First-principles data

## clean Cu(111) surface, surface Cu atom (bonded to 9 Cu, and to F of the adsorbate; 0.1 Å above the adsorbate-free surface's top heavy atom; one of 3 alike) beside intact adsorbed GeF4, adsorbed at an areal density of 1.14/nm²
PBEsol ΔSCF on r²SCAN+rVV10 geometries results
remark: its lab check passed, but had no case like this; at best metastable, as a reacted form is lower
Cu 2p3/2 BE (vs. EF, one-point calibration to experiment): 932.33 eV
EB(Cu 2p3/2) − EB(substrate Cu 2p3/2): -0.48 eV